First-principles data

When gaseous Y(tBu)2 (name: bis(tert-butyl)yttrium) is calculated with ωB97M-V//ωB97X-D3(BJ) (remark: not checked against measurements), the adiabatic electron affinity EA_ad (anion undergoes rearrangement) is 0.85 eV.
When the F-Be pair ($\mathrm{F_{i}}$–$\mathrm{Be_{Ga}}$) in GaN (gallium(III) nitride) (charge -1, spin 1/2, about Cs symmetry, nucleus: F with 1 Be at 1.54 Å, part of the defect, 2.05 Å from the atom with the most spin) is calculated with hybrid DFT (HSE06) (remark: in a test radical the isotropic part was over 25% off the all-electron value), the Fermi contact hyperfine constant for ¹⁹F is 532 MHz and the ¹⁹F dipolar hyperfine coupling T (A∥ = A$_{iso}$ + 2T) is 205 MHz.
We ran r²SCAN+rVV10 on an a-HfO$_{2}$ surface prepared with 6.7 OH per nm² and then dosed to an uptake of 1.7 HCl per nm² (in-plane supercell area: 1.20 nm2) (remark: a rebuilt layer, which a real surface needn't reach; one patch of a glass that a learned potential made) and found that its mean Hf–O back-bond length after modification, intact back bonds of surface Hf bonded to 1 added Cl is 2.150 angstrom.
When S on O's site next to interstitial O in α-quartz SiO2 (P3221) (charge -1, spin 1/2, about C1 symmetry, nucleus: O with 2 Si at 1.62 Å, 2.77 Å from the atom with the most spin) is calculated with PBEsol on HSE06 geometries (remark: this charge is never the stable one), the isotropic ¹⁷O HFCC is -8.10 MHz, the axial component of the ¹⁷O hyperfine tensor, (A∥ − A$_{iso}$)/2 is -3.29 MHz, the ¹⁷O quadrupolar coupling constant C$_{Q}$ is -5.56 MHz and the net spin within the atom's Voronoi cell is 0.025 electrons.
We ran rev-vdW-DF2 with HSE06 band edges on a Cl-on-O substitution (ClO) in cubic lanthanum(III) oxide (each chemical potential set to the energy per atom of the pure element) (remark: not converged with the cell's size; not checked against measurements) and found that its ΔH$_{f}$ (E$_{F}$ = E$_{VBM}$ + E$_{g}$/2) is 1.78 eV and its stable charge state q at midgap E$_{F}$ is 1 e.
We ran r²SCAN+rVV10 on anatase TiO2 with 1 Gd for Ti and 1 F for O in 16 formula units (lowest arrangement found, stress-free, space group Pm, the ideal anatase cell's axes a ≤ b) (remark: this method missed its lab check; functionals give different space groups; the cell is polar, so this may be a frozen ferroelectric's response) and found that its soft TO mode frequency for E ∥ a is 250 1/cm, its soft phonon frequency for polarization along b is 239 1/cm, its frequency of the soft mode polarized along c is 306 1/cm, its fraction of the a-axis ionic permittivity due to the soft mode is 0.52, its b-axis soft-mode contribution normalized to the b-axis ionic dielectric constant is 0.38 and its relative weight of the soft mode in the phonon part of the permittivity (E ∥ c) is 0.17.
We ran ωB97M-V/SMD//B3LYP-D4 on Si–O bond cleavage in Si(OH)$_{2}$F-OSi(OH)$_{3}$ (a cluster model of SiO$_{2}$) by HF in aqueous solution (associative attack at 1 molar etchant, with 4 more water molecules included explicitly) (remark: this method missed its lab check; the change with temperature is unreliable) and found that its Gibbs energy of activation at 80 °C taken as the largest increase from the reactants or any preceding minimum is 52.1 kJ/mol and its log₁₀(k$_{TST}$/s⁻¹) per bond (80 °C, [etchant] = 1 M) is 5.2.
When an ordered monolayer of the phosphonic acid C12H27O3P (R-PO(OH)2 → RPO3H* + ½ H2, R = dodecyl) on Nb(110) (clean surface) (molecules packed at 5.21 per nm², 2 to a cell) is calculated with rev-vdW-DF2, the number of gauche dihedrals in the tail chains is 0 per cell, the average number of molecule–surface bonds is 3 per molecule and the mean d(O_mol–Nb_surf) is 2.28 angstrom.
We ran ωB97M-V/C-PCM//B3LYP-D4 on the aqueous oxidation of the Si-Si bond of SiH2-Si on an edge of a ten-atom cage cut from silicon and capped with H, as on a (100) face (a cluster model of silicon) by H2O2 with HCl (3 further explicit waters, etchant at 1 mol/L, its parts already together, one-step oxidation) (remark: this method missed its lab check; the change with temperature is unreliable) and found that its log10 of the Eyring rate constant per bond (s⁻¹) at 80 °C and 1 M preassociated etchant is -9.5.
When the polar Pca2₁ phase of Hf$_{0.5}$Zr$_{0.5}$O$_{2}$ with 12.5 cat.% Ho and compensating vacancies on 3.12% of O sites (stress-free, Hf$_{14}$Zr$_{14}$Ho$_{4}$O$_{62}$ SQS supercell, one configuration) is calculated with r²SCAN+rVV10, the unit-cell volume per cation site is 34.20 Å^3 and the ⟨δ$_{polar}$⟩ of the anions from fluorite sites is 0.236 angstrom.
We ran ωB97X-D3(BJ) on the transition state of the gas-phase ligand exchange Pt(MeCp)(CH3)3 + TiCl4 → Pt(MeCp)(CH3)2Cl + Ti(CH3)Cl3 (on the singlet surface) and found that its length of the breaking Pt–C bond is 2.86 angstrom, its MBO of the breaking Pt–C bond is 0.14, its length of the breaking Ti–Cl bond is 2.35 angstrom, its MBO of the breaking Ti–Cl bond is 0.82, its Pt-Cl distance (forming bond) is 2.76 angstrom and its Mayer bond order (MBO) of the Pt–Cl bond being formed is 0.29.
We ran r²SCAN with HSE06 band edges on a K-on-Be substitution (KBe) in wurtzite beryllia (P6$_{3}$mc, #186) (each chemical potential set to the energy per atom of the pure element) (remark: not converged with the cell's size; not checked against measurements) and found that its ΔH$_{f}$ (E$_{F}$ = E$_{VBM}$ + E$_{g}$/2) is 7.55 eV and its stable charge state q at midgap E$_{F}$ is -1 e.
When the band of the bend of CH bonded to two C and Ru (mixed with the C-C stretch of CH bonded to two C and Ru; the highest in wavenumber of 6 such; 2 modes per cell) at the reacting site before the step C5H5* + H* → CpH (earlier: CpH dissociates at a bond to H) on bare (0001)-oriented Ru (slab model with a cell area of 1.0 nm²) is calculated with DFT (PBEsol) (remark: such values missed their lab check in r2SCAN+rVV10), the intensity-weighted mean harmonic frequency is 1321 1/cm.
When zinc-doped BeO, hexagonal BN-like polymorph with planarity enforced, 50% cation-site doping (stress-free, Be$_{24}$Zn$_{24}$O$_{48}$ SQS supercell, one configuration) is calculated with DFT (LDA) (remark: not checked against measurements), the a is 3.009 angstrom and the unit-cell edge c is 4.671 angstrom.
When the Ni_Mo + C_i defect complex in Mo (molybdenum) (Im$\bar{3}$m, #229) (cell with 108 lattice sites, defect–defect distance 3.59 Å, 2 bridging host atoms, C 6-fold coordinated to Mo) is calculated with DFT (r2SCAN), the excess relaxation volume of the pair over the two separated defects combined is 0.1 Å^3, the greatest distance moved by a host atom is 0.39 angstrom, the Bader charge on Ni is -0.42 e, the d$_{min}$(Ni-Mo) is 2.67 angstrom, the off-center displacement of Ni is 0.10 angstrom and the Bader charge on C is -1.50 e.
We ran HSE06 ΔSCF on r²SCAN+rVV10 geometries on a Hf atom (bonded to 4 N, and to 2 O of the surface) of intact adsorbed Hf(NEtMe)4 on surface-hydroxylated m-ZrO$_{2}$($\bar{1}$11) (4.5 OH_br/nm²) (coverage 0.75 × 10¹⁴ cm⁻²) (remark: its lab check passed, but had no case like this; its calibration, in a metal, may not carry over; at best metastable, as a reacted form is lower; a bond of the surface opens; less sure for a transition metal in a compound) and found that its Hf 4f7/2 binding energy (referenced to the vacuum level of the adsorbate-free surface, calibrated to one measured line) is 20.27 eV.
We ran DD-RSH-CAM on interstitial K ($\mathrm{K_{i}}$) in rock-salt lead(II) selenide (Fm$\bar{3}$m, #225) (remark: a lower state may be missing; this method missed its lab check) and found that its minimum stable charge state is 0.00 e.
We ran DD-PBE0 on HSE06 geometries on the Y-Si pair (YHf–SiHf) in HfSiO$_{4}$ (hafnium orthosilicate) (I4$_{1}$/amd, #141) (charge -2, spin 1/2, about C1 symmetry, nucleus: O with 1 Si at 1.60 Å and 1 Hf at 2.13 Å, 2.48 Å from the atom with the most spin) and found that its isotropic ¹⁷O HFCC is -76.3 MHz, its axial component of the ¹⁷O hyperfine tensor, (A∥ − A$_{iso}$)/2 is -6.38 MHz, its ¹⁷O quadrupolar coupling constant C$_{Q}$ is -2.57 MHz and its net spin within the atom's Voronoi cell is 0.056 electrons.
When the gas-phase reaction SiCl$_{3}$I + HI → SiCl$_{2}$I$_{2}$ + HCl is calculated with PBE0-D3(BJ)//ωB97X-D3(BJ), the enthalpy of reaction at 298 K is 13.2 kJ/mol.
When the decomposition of SiHCl$_{3}$* to SiHCl$_{2}$* + Cl* over silicon-terminated TaSi$_{2}$(10$\bar{1}$2) with preadsorbed iodine (6.5 atoms/nm²) (periodic surface cell of 1.53 square nanometres) is calculated with rev-vdW-DF2 (remark: this method missed its lab check on clean surfaces' barriers; the surface itself rearranges; the layer rearranges into a higher form than its reference, and a lower one may exist; an adsorbed state may be short-lived; the search may have missed a lower arrangement of the layer), the reverse activation barrier from the separately adsorbed products is 1.65 eV.
We ran r²SCAN+rVV10 on a t-HfO$_{2}$ (101) slab in vacuum (P42/nmc, 6 cation layers) (bare slab, La-doped in the central layers, 2 Hf replaced and 1 O removed per 45 Å² cell, indexed to a 3.6 × 3.6 × 5.2 Å cell) (remark: not checked against measurements; includes the doped film's leaving its phase) and found that its average bond-vector distortion on doping, cation layer 1 from the surface, two-face average is 0.53 angstrom, its average bond-vector distortion on doping, cation layer 2 from the surface, two-face average is 0.53 angstrom and its average bond-vector distortion on doping, cation layer 3 from the surface, two-face average is 0.54 angstrom.
When wurtzite ZnO with La on 4.17% of the cation sites and compensating vacancies on 2.08% of the cation sites (stress-free, one quasi-random Zn45La2O48 cell) is calculated with r²SCAN+rVV10, the average bond length l$_{av}$ of La is 2.347 angstrom.
When an O atom (bonded to 4 Zn; 3.42 Å from the defect) at an O vacancy holding one H (charge -1; as H on metal; the missing O was bonded to 1 In and 3 Zn; nearest metals In at 1.5 Å, Zn at 1.8 Å, Zn at 1.9 Å, Zn at 2.2 Å and In at 3.3 Å) in amorphous oxide of In and Zn in the atomic ratio 1:3 is calculated with HSE06 on r²SCAN geometries (remark: such values missed their lab check; a learned potential made the glass; it may ionize in a larger cell; metals trap two of the electrons, and in HSE06 such forms are almost never as stable as charge +1), the ¹⁷O quadrupole coupling C_Q (eQV_zz/h) is 2.43 MHz.
When an O atom (neighbours Ga at 1.82 Å (which has 4 O), Zn at 2.04 Å (4 O), In at 2.15 Å (5 O); 4.0 Å from the defect) at an O vacancy (charge 0; the missing O was bonded to 2 In and 1 Zn; nearest metals Zn at 1.6 Å, In at 1.9 Å, In at 1.9 Å, Ga at 3.3 Å and Zn at 3.6 Å) in amorphous InGaZnO$_{4}$ quenched at 3 K/ps is calculated with r²SCAN with a full core hole (remark: such values missed their lab check; a learned potential made the glass), the O K-edge XANES onset shift (same atom, with defect minus without) is -0.25 eV and the change in oxygen K-edge X-ray absorption centroid energy from that of the same atom without the defect is -0.05 eV.
When the gas-phase dissociative electron attachment e⁻ + YH(NEtMe)2 → YH(NEtMe)⁻ + NEtMe is calculated with PBE0-D3(BJ)//ωB97X-D3(BJ) (remark: not checked against measurements), the minimum energy thermochemically required for the reaction at 0 K is 2.90 eV.
When the aqueous cleavage of the Ti-O bond of Ti(OH)3-OTi(OH)3 (a cluster model of TiO2) by HF2⁻ (no further explicit waters, etchant at 1 mol/L, a path on which the metal first binds the new group) is calculated with B3LYP-D4/C-PCM (remark: this method missed its lab check; the metal has fewer neighbors than in many solids, so may react far more easily than its film; the metal may hold too few waters; with so few waters the barrier may be far off; ωB97M-V's barriers on metals are below measured ones; forms with a further bridge, which can be much lower, were left out), the Gibbs free energy rise ΔG (25 °C, between the two barrier-defining points of ωB97M-V) is 54.7 kJ/mol.
We ran hybrid DFT (HSE06) on the Si-N pair (SiGe–NO) in rutile germanium oxide (P4$_{2}$/mnm, #136) (charge 0, spin 1/2, about C2v symmetry, nucleus: Si with 5 O at 1.80 to 1.81 Å and 1 N at 1.89 Å, part of the defect, 1.89 Å from the atom with the most spin) (remark: the isotropic part lacks core polarization) and found that its ²⁹Si a$_{iso}$ is 27.6 MHz and its axial component b of the ²⁹Si hyperfine tensor (A∥ = a + 2b) is -0.05 MHz.
We ran r²SCAN ΔSCF on HSE06 geometries on an In atom (bonded to 5 O at 2.05 to 2.34 Å and 1 F at 2.32 Å; bonded to the added F; 3.3 Å into the amorphous In3GaZn2O8 from the interface) at an O vacancy with added F (charge +1; 2.8 Å into the amorphous In3GaZn2O8 from the interface) in a stack of amorphous HfO2 on amorphous In3GaZn2O8 (remark: atoms' shifts narrowly missed their lab check; one small model of the interface) and found that its core-level shift (CLS) of In 3d from its mean binding energy inside the pristine (defect-free) amorphous In$_{3}$GaZn$_{2}$O$_{8}$ is 0.47 eV.
When an O atom (bonded to 4 In; to 3 In without the defect; 3.81 Å from the defect) at an O vacancy (charge 0; the missing O was bonded to 4 In; nearest metals In at 1.7 Å, In at 1.9 Å, In at 2.3 Å, In at 2.4 Å and Ga at 3.5 Å) in amorphous oxide of In and Ga in the atomic ratio 2:1 is calculated with LAK on r²SCAN geometries (remark: such values missed their lab check; a learned potential made the glass; it may ionize in a larger cell), the ¹⁷O quadrupole coupling C_Q (eQV_zz/h) is 3.32 MHz.
When the band of the Mo-S stretch of S bonded to Mo and Zn (one mode per cell) at the reacting site after the step S-H* + MoO2Cl2 → S-MoO2Cl* + HCl on zinc-blende ZnS(110) slab bearing two intact H$_{2}$S, one SH and one H for every three surface Zn atoms (slab model with a cell area of 1.2 nm²) is calculated with rev-vdW-DF2 (remark: the product may have lower forms), the average length of the stretching bonds is 2.260 angstrom.
We ran DFT (PBEsol) on a single Mo atom adsorbed on a pseudomorphic Ag bilayer on Pt(111) (remark: the added element's arrangement is assumed) and found that its closest Ag separation at the diffusion saddle point (lowest-barrier hop) is 2.70 angstrom, its height above the topmost atom of the clean surface at the saddle point of the lowest-barrier hop is 2.15 angstrom, its Bader charge at the saddle point of the lowest-barrier hop is 0.43 e and its Hirshfeld spin moment (absolute value) of the diffusing adatom at the top of the lowest hopping barrier is 4.30 μ_B.
When an In atom (neighbours O at 2.04, 2.09, 2.10, 2.15 and 2.15 Å; nearest metal In at 3.08 Å; 2.69 Å from the defect) at an O vacancy with one H 2.3 Å away (charge 0; as H on metal; the missing O was bonded to 3 In and 1 Zn; the metals nearest to the vacant site are In at 1.9 Å, In at 2.0 Å, In at 2.7 Å, Zn at 2.7 Å and In at 3.4 Å) in amorphous 5:1:3 indium-gallium-zinc oxide is calculated with LAK on r²SCAN geometries (remark: not checked against measurements; a learned potential made the glass; the structure isn't a minimum in HSE06; the isotropic part lacks core polarization; this form is never the stable one in HSE06), the ¹¹⁵In isotropic hyperfine coupling constant is -38.9 MHz, the ¹¹⁵In A-tensor principal value (smallest by absolute value) is -35.5 MHz, the second-strongest principal hyperfine coupling to the indium-115 nucleus is -39.8 MHz and the largest-magnitude eigenvalue of the In-115 hyperfine matrix is -41.3 MHz.